{"compound": "amorphous In-Ga oxide (In:Ga = 3:1)", "system": "O atom (bonded to 2 In and 1 Ga; 2.53 Å from the defect) at interstitial H (charge -1; as H on metal; nearest metals Ga at 1.7 Å, In at 2.0 Å, Ga at 2.6 Å, In at 3.6 Å and Ga at 3.7 Å)", "method": "LAK on r²SCAN geometries", "remark": "such values missed their lab check; a learned potential made the glass; usually not the lowest form at this charge", "nuclear quadrupole coupling constant C_Q of ¹⁷O [MHz]": 5.38}